Computed values

crystal & symmetry & system & method & remark & binding energy of interstitial Br to the vacancy (positive if they attract, without zero-point energy) [eV] & binding energy of interstitial Br to the vacancy (positive if they attract, with zero-point energy from r2SCAN) [eV] \\
\hline
Al & Fm-3m & Br trapped at a vacancy, Br next to 12 Al & RPBE on rescaled r²SCAN geometries & not checked against measurements; the small cell strains the interstitial, raising its energy & 2.95 & 2.97 \\
cubic PtAl$_{2}$ & Fm-3m, no. 225 & V_Al–Br complex, Br coordination: 4 Pt + 6 Al & PBEsol on rescaled r²SCAN geometries & not checked against measurements; the lowest interstitial has a host atom off its site, which may take a high barrier to reach; in the undisturbed crystal it would dissolve less, bind to vacancies much more strongly and perhaps move faster & 1.12 & 1.11 \\